{"compound": "ScAlSi", "space_group": "P6̄2m", "method": "r2SCAN meta-GGA", "compression modulus [GPa]": 102}
{"compound": "Cs2VCl6", "space_group": "Fm-3m", "method": "r2SCAN meta-GGA", "magnetic moment per atom [μB/atom]": 0.00}
{"compound": "palmierite-type barium orthovanadate", "method": "r2SCAN+rVV10", "magnetic moment per atom [μB/atom]": 0.00}
{"compound": "Ag₂GeS₃", "space_group": "Cmc2₁", "method": "PBEsol, with HSE06's band energies", "share of electron resistivity from LA and TA phonon scattering (nearest 5%) [%]": 0.00, "electron momentum relaxation time [fs]": 52, "μn from full matrix elements, maximum over axes [cm² V⁻¹ s⁻¹]": 510, "n-type Seebeck coefficient magnitude predicted by that model for 10¹⁸ carriers/cm³ [μV/K]": 270, "DOS effective mass m*d of electrons with HSE06 band energies [m₀]": 0.21, "τm (holes) [fs]": 16}
{"compound": "delafossite CuAlO2", "space_group": "R-3m", "method": "an optimally tuned hybrid (PBE-based)", "tuned amount of Fock exchange in the short range [%]": 26.0, "Wannier function spread (tuning orbital) [Å²]": 0.91}
{"compound": "Ni₂TiO₄ (nickel orthotitanate)", "space_group": "Fd3̄m", "system": "(310) slab", "method": "r2SCAN meta-GGA", "surface energy σ [J/m²]": 1.81}
{"compound": "YPdAg", "space_group": "Pnma", "system": "start: r²SCAN", "method": "G0W0@r2SCAN", "G0W0 quasiparticle lifetime of electrons 2 eV above the Fermi level [fs]": 5.6, "electron inelastic mean free path λ at 2 eV in the G0W0 approximation [nm]": 1.4, "τh at 2 eV (G₀W₀) [fs]": 9.1, "G0W0 hole inelastic mean free path at 2 eV [nm]": 2.3, "electron inelastic mean free path λ at 5 eV in the G0W0 approximation [nm]": 0.4}
{"compound": "Cs₃In₂Sb₂", "space_group": "Immm", "method": "r2SCAN+rVV10", "average volume per atom [A^3/atom]": 44.4}